Calculated properties

Within r2SCAN, CoAsP [P21/c] is found to have a compression modulus of 158 GPa. barium chromium fluoride (BaCrF7) [No. 14] was studied in r2SCAN+U, where its elastic shear modulus equals 14 GPa and its Young's modulus E equals 36 GPa. lanthanum molybdenum oxide (LaMoO4) [No. 15] was studied in HSE06, where its HSE06 bulk modulus equals 124.8 GPa, its HSE06 shear modulus G equals 53 GPa and its E (HSE06) equals 139 GPa. Li2MgH4 [Cmmm] was studied in r2SCAN, where its mean atomic volume equals 10.1 A^3/atom.